Computed values

[DFT (PBEsol)] hydroxylated α-Al2O3(0001), with 15.3 bridging OH per nm², band of the bend of OH bonded to two Al (the higher in wavenumber of 2 such; 2 modes per cell) at the reacting site after the step O-H* + HfCl4 → O-HfCl3* + HCl, 1.4 nm² cell (remark: not checked against measurements; the product may have lower forms; rough, from few k-points): IIR per cell (in-plane, x + y) = 470 km/mol
[DFT (r2SCAN)] amorphous phase of InGaZnO4 (3 K/ps quench), Ga atom (bonded to 4 O; 3.82 Å from the defect) at an O vacancy (charge +2; the missing O was bonded to 1 In, 1 Ga and 1 Zn; nearest metals Zn at 2.3 Å, Zn at 2.8 Å, Ga at 3.0 Å, Ga at 3.0 Å and In at 3.2 Å) (remark: such values missed their lab check; a learned potential made the glass): ⁷¹Ga quadrupole coupling constant (C_Q) = -16.1 MHz, asymmetry parameter of the nuclear quadrupole interaction = 0.65
[transition-state theory on CCSD(T)//PBE0-D3(BJ)] the gas-phase reaction Pd(dmap)2 + H2O → Pd(OH)(dmap) + Hdmap, dmap: 1-dimethylamino-2-propoxo (remark: not checked against measurements; the saddle lies below the separated products; the barrier from the reactants' complex may be much higher): log10 of the pseudo-first-order rate constant in s⁻¹ at 100 Pa of co-reactant and 200 °C = -10.7, log10 of the pseudo-first-order rate constant in s⁻¹ at 100 Pa of co-reactant and 300 °C = -7.0, log10 of the pseudo-first-order rate constant in s⁻¹ at 100 Pa of co-reactant and 400 °C = -4.4
[r2SCAN+rVV10] Rh_n cluster (n = 3) on a clean wurtzite ZnO(10-10) slab, minimum-energy configuration found, non-reacted with the surface (remark: this method missed its lab check; rests on an intact structure that is metastable against reacting with the surface): single-atom removal energy, referenced to an isolated adatom on the surface = 1.87 eV